DFT results

At the r2SCAN ΔSCF on r2SCAN+rVV10 geometries level, an N atom (bonded to 2 C and Hf, and to Si of the surface; one of 2 alike) of intact adsorbed Hf(NMe2)4 on clean (10-10) surface of β-Si3N4 (0.76 nm⁻² coverage) (remark: its lab check passed, but had no case like this; at best metastable, as a reacted form is lower; a bond of the surface opens) shows a N 1s core-level binding energy (CLBE, from the surface's pre-adsorption vacuum level, aligned to one measured peak) of 406.03 eV, a nitrogen 1s core-electron binding energy shift (ΔCEBE) from the same level in the substrate of 2.52 eV, a N 1s core-level shift excluding final-state screening, relative to the same line of the substrate of 2.29 eV and a relaxation contribution to the N 1s chemical shift with respect to the substrate peak of 0.23 eV.

At the HSE06 ΔSCF on r2SCAN+rVV10 geometries level, an N atom (bonded to 2 C and Al, and to Hf of the surface; one of 2 alike) of intact adsorbed Al(NMe2)3 on hydroxylated (-111) face of monoclinic-phase HfO2 bearing 2.3 terminal and 2.3 bridging OH groups per square nanometer (0.76 nm⁻² coverage) (remark: its lab check passed, but had no case like this) shows a N 1s core-level binding energy (CLBE, from the surface's pre-adsorption vacuum level, aligned to one measured peak) of 403.03 eV.

At the r2SCAN ΔSCF on r2SCAN+rVV10 geometries level, an N atom (in C6H18N3Sn; bonded to 2 C and Sn, and to Ge of the surface; one of 2 alike) of reacted Sn(NMe2)4 (split into C6H18N3Sn (on Ge) and C2H6N (on Ge)) on bare Ge(100), with buckled dimers (p(2×2)) (coverage 0.78 per nm²) (remark: its lab check passed, but had no case like this; other products may be lower) shows a N 1s core-level binding energy (CLBE, from the surface's pre-adsorption vacuum level, aligned to one measured peak) of 403.61 eV.

According to PBEsol ΔSCF on r2SCAN+rVV10 geometries, a surface N atom (bonded to 5 Ti, and to Si of the adsorbate; 0.3 Å above the adsorbate-free surface's top heavy atom) beside intact adsorbed Si(OEt)4 on bare TiN(100) surface (0.86 nm⁻² coverage) (remark: its lab check passed, but had no case like this; the hole is probably overscreened in this small cell) has a N 1s core-level binding energy relative to EF (calibrated against one experimental peak) of 397.40 eV and a nitrogen 1s core-electron binding energy shift (ΔCEBE) from the same level in the substrate of -0.03 eV.

At the r2SCAN ΔSCF on r2SCAN+rVV10 geometries level, an N atom (bonded to 2 C and Hf, and to Zn of the surface; one of 2 alike) of intact adsorbed Hf(NMe2)4 on hydroxyl-covered wurtzite-type ZnO(0001) bearing 5.6 bridge-bonded OH groups per square nanometer (0.92 nm⁻² coverage) (remark: its lab check passed, but had no case like this; the slab has an unscreened polarization field; the slab's own field lowers the top's lines by roughly 0.2 eV against the substrate's; a bond of the surface opens) shows a N 1s core-level binding energy (CLBE, from the surface's pre-adsorption vacuum level, aligned to one measured peak) of 401.26 eV.

At the r2SCAN ΔSCF on HSE06 geometries level, an added N atom (bonded to 1 H at 1.01 Å and 2 Si at 1.68 to 1.71 Å; 1.1 Å into the Si from the interface) at a regular Si-Si bond with added NH (charge 0; 1.2 Å into the Si from the interface) in a stack of SiO2/Si(001) (model 3) (remark: atoms' shifts narrowly missed their lab check; one small model of the interface) shows a Si-VBM-referenced N 1s binding energy Eb with single-line calibration to experiment of 397.21 eV.

According to RPBE ΔSCF on r2SCAN+rVV10 geometries, an N atom (in C8H24N4Ta; bonded to 2 C and Ta) of the adsorbed product of the step Ta(NMe2)5 → Ta(NMe2)4* + NMe2* on bare W(110) (coverage 0.88 per nm²) (remark: its lab check passed, but had no case like this; the product may have lower forms; the hole is probably overscreened in this small cell; a charge-transfer final state, so the main line may lie higher) has a N 1s core-level binding energy relative to EF (calibrated against one experimental peak) of 398.57 eV.

At the PBEsol ΔSCF on r2SCAN+rVV10 geometries level, an N atom (in C2H5N; bonded to 2 C, and to 3 Ta of the surface) of reacted SiMe2(NMe2)2 (split into C4H12NSi (on Ta), C2H5N (on Ta) and H (on Ta)) on clean (110) surface of tantalum (0.81 nm⁻² coverage) (remark: its lab check passed, but had no case like this; other products may be lower) shows a N 1s core-level binding energy relative to EF (calibrated against one experimental peak) of 398.80 eV.

At the PBEsol ΔSCF on r2SCAN+rVV10 geometries level, an N atom (in C2H6N; bonded to 2 C, and to 2 Cu of the surface) of the adsorbed product of the step Ta(NMe2)5 → Ta(NMe2)4* + NMe2* on bare Cu(111) (coverage 1.14 per nm²) (remark: its lab check passed, but had no case like this; the product may have lower forms; the hole is probably overscreened in this small cell) shows a N 1s core-level binding energy relative to EF (calibrated against one experimental peak) of 398.05 eV.

According to r2SCAN ΔSCF on r2SCAN+rVV10 geometries, an N atom (bonded to 2 C and Zr; one of 2 alike) of intact adsorbed Zr(NMe2)4 on bare GaAs(110) (coverage 0.74 per nm²) (remark: its lab check passed, but had no case like this) has a N 1s core-level binding energy (CLBE, from the surface's pre-adsorption vacuum level, aligned to one measured peak) of 403.20 eV.

At the r2SCAN ΔSCF level, an N atom (bonded to 6 Ta at 2.19 to 2.29 Å; 3.1 Å from the defect's centre; 2.3 Å into the electrode from the electrode's outer plane) at an N vacancy (in the electrode's outer plane) in a stack of amorphous Al2O3 between TaN(001) electrodes with 4.8 more O per nm² (remark: atoms' shifts narrowly missed their lab check; one small model of the interface; the stack has a lower, rebuilt form) shows a Fermi-level-referenced N 1s binding energy (calibrated with one measured line) of 397.86 eV and a N 1s core-level shift (CLS) referenced to the mean binding energy within the electrode in the absence of the defect of -0.29 eV.

According to PBEsol ΔSCF on r2SCAN+rVV10 geometries, an N atom (bonded to 2 C and Hf, and to Ta of the surface; N-C 1.47 to 1.48 Å, N-Hf 2.13 Å, N-surface Ta 2.37 Å) of intact adsorbed Hf(NEtMe)4 on distorted cubic TaN(100) without adsorbates (0.65 nm⁻² coverage) (remark: its lab check passed, but had no case like this; the thin slab distorts; the surface is metastable, as it has a lower form; the slab is probably too thin, so it may be 0.4 eV off; the hole is probably overscreened in this small cell) has a N 1s core-level binding energy relative to EF (calibrated against one experimental peak) of 399.81 eV and a nitrogen 1s core-electron binding energy shift (ΔCEBE) from the same level in the substrate of 1.18 eV.

At the r2SCAN ΔSCF on HSE06 geometries level, an added N atom (bonded to 3 Si at 1.81 to 1.84 Å; 2.6 Å into the Si0.75Ge0.25 from the Si0.75Ge0.25/SiO2 interface at the channel's upper face) at N on Si's site with added H (charge 0; 3.2 Å into the Si0.75Ge0.25 from the Si0.75Ge0.25/SiO2 interface at the channel's upper face) in a stack of HfO2/SiO2/Si0.75Ge0.25(001) (channel strained to Si) (remark: atoms' shifts narrowly missed their lab check; one small model of the interface; the alloy is an ordered stand-in) shows a N 1s BE referenced to the Si0.75Ge0.25 VBM (calibrated to a single experimental peak) of 397.64 eV.

According to HSE06 ΔSCF on r2SCAN+rVV10 geometries, an N atom (in C9H17N2Zr; bonded to 2 C and Zr; one of 2 alike) of reacted ZrCp(NMe2)3 (split into C9H17FN2Zr (with F from the slab, on F) and C2H6N (on Si)) on Si(100)-(2×1), with one F on each dimer atom (coverage 0.85 per nm²) (remark: its lab check passed, but had no case like this; other products may be lower) has a N 1s core-level binding energy (CLBE, from the surface's pre-adsorption vacuum level, aligned to one measured peak) of 403.20 eV.

At the HSE06 ΔSCF on r2SCAN+rVV10 geometries level, an N atom (in C6H18N3Sn; bonded to 2 C and Sn; one of 2 alike) of reacted Sn(NMe2)4 (split into C6H18N3Sn (on Ge and Si) and C2H6N (on Si)) on clean p(2×2)-reconstructed Si0.5Ge0.5(100) surface with asymmetric dimers (0.82 nm⁻² coverage) (remark: its lab check passed, but had no case like this; one random arrangement of the alloy; other products may be lower) shows a N 1s core-level binding energy (CLBE, from the surface's pre-adsorption vacuum level, aligned to one measured peak) of 403.11 eV.

At the r2SCAN ΔSCF on r2SCAN+rVV10 geometries level, an N atom (in a molecule with no bond to the surface; bonded to 2 C and Si; one of 2 alike) of intact adsorbed SiMe2(NMe2)2 on Ru(0001) with 1 ML of H in fcc sites (0.99 nm⁻² coverage) (remark: its lab check passed, but had no case like this; at best metastable, as a reacted form is lower; the hole is probably overscreened in this small cell) shows a N 1s core-level binding energy relative to EF (calibrated against one experimental peak) of 398.12 eV.